Computed values

## O vacancy with 2 N in place of 2 O beside it near the interface of amorphous HfO<sub>2</sub> on amorphous In<sub>2</sub>O<sub>3</sub>, in the amorphous HfO<sub>2</sub>, 0.0 Å away from interface 1
r2SCAN results
remark: one site in one model; shallow levels aren't counted; the defect moves or rebonds away from this site; includes a wider rearrangement of the stack
stable charge with the Fermi level at the VBM of amorphous In2O3: 4 e
stable charge with the Fermi level at the CBM of amorphous In2O3: 3 e